First-principles data

DFT (PBEsol) predicts that ZnCdSeTe in P3m1, No. 156 (remark: doubtful: the k-mesh, or the interpolation on it, may be too coarse) has an ε∞ (isotropic average) of 8.462.

WC gives PbSn4O9 in C2 an electron effective mass m* of 1.56 m₀.